DFT results

compound  space group  system  method  remark  mean electron mass [electron masses]
NaLiPbGeBr3Cl3  R3, No. 146  1/1 superlattice  GAM  -  0.88
SrCaMgH6  P-3m1, No. 164  2/2 superlattice  r2SCAN  -  0.49
USbAsO6  Cm, No. 8  1/1 superlattice  r²SCAN+D3(BJ)  doubtful  6.51
Na2SrCaSb2  P-4m2, No. 115  1/1 superlattice  LDA  -  0.17
zinc cyanamide (ZnCN2)  R-3m, No. 166  -  r2SCAN  -  0.67
ScGaNb2O8  P2  1 + 1 superlattice  PBEsol  -  1.74
SnGeS4  I-4, No. 82  1/1 superlattice  r2SCAN  -  0.42
germanium carbide (GeC)  Cmmm, No. 65  -  PBEsol  doubtful: the gap is so narrow that the bands may be inverted  0.10
SnPbSb2O4ICl  Amm2, No. 38  1/1 superlattice  PBEsol  doubtful: it relaxed to a cell whose proportions differ from the given one's by over 8%  0.41
Zn2SeS  P-4m2  3 + 3 superlattice  HSE06  -  0.16
lead hafnate (PbHfO3)  Amm2, No. 38  -  PBEsol  -  0.33
delafossite silver indium oxide  R-3m, No. 166  -  PBEsol  doubtful: the gap is so narrow that the bands may be inverted  0.30